DFT results

Task: estimate the r2SCAN result for orthorhombic Mg₃Hg₂Se₂Te₃ in #44.
Answer: volume per atom 31.8 Å3/atom

Task: estimate the MACE-MPA-0 (machine-learned potential) result for MgCoAl4O8 in F-43m.
Answer: volume per atom 9.7 Å3/atom

Task: estimate the r2SCAN result for tetragonal V₈Nb in #139.
Answer: volumetric mass density 6.664 g cm⁻³, average distance from each atom to its closest neighbor 2.534 Å, lattice parameter a 9.096 Å, cell length c 3.014 Å and average distance from the Nb site to its 8 nearest neighbors 2.700 Å

Task: estimate the PBEsol+DMFT result for Sc3RhPd2Ga3 in P-62m.
Answer: largest local d moment surviving at long times in the paramagnet 0.037 Bohr magnetons, largest equal-time local magnetic moment of any d shell 1.180 Bohr magnetons and m*/m_band 1.012

Q: What does r2SCAN give for Ti3W2 in R-3m?
A: The volumetric mass density is 10.34 g cm⁻³, the average distance from each atom to its closest neighbor is 2.663 Å, the lattice parameter a is 4.519 Å, the cell length c is 13.93 Å and the average distance from the W site to its 8 nearest neighbors is 2.730 Å.

Q: What does HSE06+D3(BJ) give for triclinic C₃₆H₂₂Br₃N₁₀ in #2?
A: The theoretical bandgap energy is 0.50 eV.

Q: What does GFN1-xTB (tight binding) give for trigonal Al₃Ga₃P₂As₄ in #156?
A: The volume per atom is 22.5 Å3/atom.

Task: estimate the r2SCAN result for Pb4CdS2Se3 in R-3m (on the lattice of Pb4MgS2Se3).
Answer: theoretical bandgap energy 0.75 eV

Task: estimate the MACE-MPA-0+D3(BJ) (machine-learned potential) result for monoclinic InSbS in #12.
Answer: ΔEf -0.35 eV atom⁻¹

Q: What does B3PW91 give for monoclinic C₄H₉N₅ in #15 (-1% biaxial strain parallel to (001))?
A: The theoretical minimum direct band gap is 7.289 eV.

Q: What does HSE06 give for monoclinic Ge₄SeTe₃ in #6 (pressurized to 4 GPa)?
A: The theoretical minimum direct band gap is 0.435 eV.

Task: estimate the r2SCAN+D3(BJ) result for monoclinic Mo₃Se₃S₂Te in #8.
Answer: average distance from the Mo site to its 6 nearest neighbors 2.518 Å